Calculated properties

- Cu2S3SeSnZn (Cc): MACE-MPA-0 (machine-learned potential) bulk elastic modulus 56 GPa
- Ge2Pt2U (P4/nmm): HSE06 hybrid DFT calculated VBM–CBM gap 0.00 eV; vs experiment: band gap 0 eV (CaBe2Ge2 type, a metal, no gap)
- F6MgSrZn (P312), -0.5% (0001) biaxial strain: AM05 calculated VBM–CBM gap 5.43 eV
- La2NiSb (Pnma): optB86b-vdW near-Fermi-level density of states (DOS, window half-width ≈ 0.4 eV) 0.824 states/eV per atom
- Ni2ReRh5 (I4/mmm), at 16 gigapascals: MACE-MPA-0 (machine-learned potential) volume per atom 12.9 Å3/atom
- Pt7Zr (Fm-3m): LAK calculated VBM–CBM gap 0.00 eV
- Co3Cu2NiPd2 (P-4m2), constrained to the Co3Pt2Pd2Ni lattice: DFT (PBEsol) magnetization M 0.81 Bohr magnetons per atom
- La2NbO8Ta (C2), -1.6% (100) biaxial strain: HSE06 hybrid DFT (remark: doubtful) mh* (harmonic average over directions) 2.009 m0
- CCl3F3Pb (C2/m): PET-MAD-S 1.6+D3(BJ) (machine-learned potential) (remark: without LO-TO splitting) top zone-centre optical mode 1210 cm⁻¹
- O7SSi4 (R3): DFT (PBEsol) ΔHf -1.93 eV/atom
- O11SrTa2V2 (Cm): HSE06 hybrid DFT volume per atom 14.9 Å3/atom
- F6HgV (R-3): DFT (PBEsol) near-Fermi-level density of states (DOS, window half-width ≈ 0.2 eV) 0.715 states/eV per atom, electron spin polarization in an energy window around EF 99.73 %, max. atomic spin moment ms 0.892 Bohr magnetons
- Pb4Cd2TeSSe4 (C2), +1.6% biaxial strain in the (100) plane: M06-SX calculated VBM–CBM gap 1.06 eV
- AlIn5P5Sb (Pmm2): DFT (PBEsol) (remark: doubtful: the gap is so narrow that the bands may be inverted) mh* (harmonic average over directions) 0.106 m0
- LaRuSi2V (I-4m2): r2SCAN meta-GGA ΔHf -0.70 eV/atom
- CaIn6Sc (P4/mmm): N12 near-Fermi-level density of states (DOS, window half-width ≈ 0.2 eV) 0.538 states/eV per atom
- Al2SnS (I-42d): SevenNet-0 (machine-learned potential) ΔHf -0.34 eV/atom
- Cl8F4K3Na (I4/mmm): DFT (PBEsol) ΔHf -1.40 eV/atom
- PRbZn (P-6m2): DFT (PBEsol) (remark: doubtful) relative permittivity εr (electronic contribution, averaged over directions) 8.261, directionally averaged long-wavelength refractive index 2.874
- FGT (P63/mmc): rVV10+SOC calculated VBM–CBM gap 0.00 eV
- AlCdCu3Mg (P63mc): WC volume per atom 14.3 Å3/atom
- Br2Cl2CrRb2 (I4/mmm), ↑↓↑↓ spin stacking of (110) planes: r2SCAN meta-GGA magnetization M 0.00 Bohr magnetons per atom
- Ge2Se6Te (C2/m), +1.6% biaxial strain in (010), no Poisson relaxation: DFT-LDA near-Fermi-level density of states (DOS, window half-width ≈ 0.2 eV) 0.161 states/eV per atom
- TaMoCo5Rh (P4/mmm): MACE-MPA-0 (machine-learned potential) single-crystal elastic constant C44 155.1 GPa, ν (Hill average) 0.281, longitudinal sound velocity vl (polycrystalline) 6.039 km/s, S-wave velocity of the polycrystalline material 3.330 km/s, Debye temperature from elastic constants 476.8 K